PBE predicts that orthorhombic Fe₂Ni₂O (Cmmm) has a density of states within about 0.2 eV of the Fermi level of 0.677 states/eV per atom, a spin polarisation near the Fermi level of -55.91 % and a largest spin moment on one atom of 2.934 μB.